1. Y2Se3 (#70), at the lattice parameters of Y2S3: HSE06 calculated Eg^dir 1.675 eV